SevenNet-l3i5 (machine-learned potential) predicts that MoReP2 in P-3m1 has a Voigt–Reuss–Hill shear modulus of 64.75 GPa, a Young's modulus E in the Hill approximation of 176.2 GPa, an elastic tensor component C11 of 235.8 GPa, an elastic tensor component C12 of 163.5 GPa, an elastic tensor component C13 of 258.8 GPa and an elastic tensor component C33 of 433.2 GPa. PET-OMat-S (machine-learned potential) gives Cu6GaBi in P-6m2 a Voigt–Reuss–Hill shear modulus of 28.11 GPa, a Young's modulus E in the Hill approximation of 77.08 GPa, an elastic tensor component C11 of 117.0 GPa, an elastic tensor component C12 of 79.48 GPa, an elastic tensor component C13 of 89.84 GPa and an elastic tensor component C33 of 160.6 GPa. PET-OMat-S (machine-learned potential) gives tetragonal ZrVN2 in P4/mmm, no. 123 a Voigt–Reuss–Hill shear modulus of 135.2 GPa, a Young's modulus E in the Hill approximation of 341.6 GPa, an elastic tensor component C11 of 410.6 GPa, an elastic tensor component C12 of 202.0 GPa, an elastic tensor component C13 of 105.9 GPa and an elastic tensor component C33 of 515.0 GPa. PET-MAD-S 1.6 (machine-learned potential) predicts that AlGaN2 in P3m1 has a Voigt–Reuss–Hill shear modulus of 117.9 GPa, a Young's modulus E in the Hill approximation of 294.3 GPa, an elastic tensor component C11 of 368.8 GPa, an elastic tensor component C12 of 125.3 GPa, an elastic tensor component C13 of 96.22 GPa and an elastic tensor component C33 of 381.9 GPa. SevenNet-l3i5 (machine-learned potential) gives rhombohedral LiCdO2 in R-3m, no. 166 a Voigt–Reuss–Hill shear modulus of 23.55 GPa, a Young's modulus E in the Hill approximation of 63.85 GPa, an elastic tensor component C11 of 129.8 GPa, an elastic tensor component C12 of 64.59 GPa, an elastic tensor component C13 of 49.55 GPa and an elastic tensor component C33 of 92.05 GPa. GFN1-xTB (tight binding) gives GaAs a Voigt–Reuss–Hill shear modulus of 29.24 GPa, a Young's modulus E in the Hill approximation of 74.70 GPa, an elastic tensor component C11 of 83.58 GPa, an elastic tensor component C12 of 42.12 GPa, an elastic tensor component C44 of 36.81 GPa and a VRH Poisson's ratio of 0.278. As measured, it has a shear modulus of 46.6 GPa, a Young's modulus of 118 GPa, a C11 of 119 GPa (zincblende, 300 K, recommended value), a C12 of 53.4 GPa (zincblende), a C44 of 59.4 GPa (zinc blende, 300 K) and a Poisson's ratio of 0.24. PBE+D3(BJ) gives tetragonal HfSiSe in P4/nmm, no. 129 a Voigt–Reuss–Hill shear modulus of 84.35 GPa, a Young's modulus E in the Hill approximation of 205.4 GPa, an elastic tensor component C11 of 238.5 GPa, an elastic tensor component C12 of 76.64 GPa, an elastic tensor component C13 of 85.38 GPa and an elastic tensor component C33 of 146.0 GPa. rigid-ion Morse (force field) gives tetragonal Ba3Sn2O7 in I4/mmm, no. 139 a Voigt–Reuss–Hill shear modulus of 58.53 GPa, a Young's modulus E in the Hill approximation of 150.6 GPa, an elastic tensor component C11 of 216.0 GPa, an elastic tensor component C12 of 73.07 GPa, an elastic tensor component C13 of 68.53 GPa and an elastic tensor component C33 of 204.6 GPa. MACE-MPA-0 (machine-learned potential) predicts that BaFe2PSb in I4mm has a Voigt–Reuss–Hill shear modulus of 43.34 GPa, a Young's modulus E in the Hill approximation of 112.8 GPa, an elastic tensor component C11 of 145.2 GPa, an elastic tensor component C12 of 49.17 GPa, an elastic tensor component C13 of 83.97 GPa and an elastic tensor component C33 of 131.4 GPa. MACE-MPA-0 (machine-learned potential) gives monoclinic Y2TaNbO8 in C2, no. 5 a Voigt–Reuss–Hill shear modulus of 62.80 GPa, a Young's modulus E in the Hill approximation of 164.1 GPa, a VRH Poisson's ratio of 0.307, a longitudinal acoustic velocity (polycrystalline average) of 5.984 km/s, an aggregate shear-wave velocity V_S of 3.160 km/s and a Debye temperature from elastic wave velocities of 450.1 K. DFT-r2SCAN gives Ge a Voigt–Reuss–Hill shear modulus of 54.10 GPa, a Young's modulus E in the Hill approximation of 129.4 GPa, an elastic tensor component C11 of 125.3 GPa, an elastic tensor component C12 of 43.86 GPa and an elastic tensor component C44 of 65.41 GPa. In the lab, Ge (Fd-3m) shows a shear modulus of 56.6 GPa (diamond, isotropic polycrystal average), a Young's modulus of 136 GPa (diamond, isotropic polycrystal average), a C11 of 126 GPa (diamond, 300 K), a C12 of 48.3 GPa (single crystal, 298 K, adiabatic) and a C44 of 67.1 GPa (diamond structure). SevenNet-0 (machine-learned potential) gives CaYbMg4Bi4 in C2/m a Voigt–Reuss–Hill shear modulus of 10.46 GPa and a Young's modulus E in the Hill approximation of 27.90 GPa.